formula	space group	system	method	result
Pd2AuSn4	R-3m	(10-11) surface, 11.2 Å film	r2SCAN meta-GGA	nearest-neighbor distance averaged over all atoms 2.724 Å; distance between the top and bottom atomic planes of the slab 9.619 Å; shortest interatomic distance 2.671 Å
Pd₂SnTi	-	(110)-cut slab, about 9 Å thick, with Ni for the outermost Pd	DFT (PBEsol)	nearest-neighbor distance averaged over all atoms 2.559 Å; thickness d from the bottommost to the topmost atom 7.103 Å; shortest interatomic distance between a substituted site and the remainder of the film 2.470 Å
Au₃Cu₂	I4/mmm, #139	(110)-oriented surface, 6.0 Å film	r2SCAN meta-GGA	nearest-neighbor distance averaged over all atoms 2.646 Å; distance between the top and bottom atomic planes of the slab 4.070 Å; shortest interatomic distance 2.618 Å
AlGa₂P₃	C2, #5	(100)-oriented surface, 5.8 Å film	r2SCAN meta-GGA	nearest-neighbor distance averaged over all atoms 2.333 Å; distance between the top and bottom atomic planes of the slab 4.245 Å; shortest interatomic distance 2.314 Å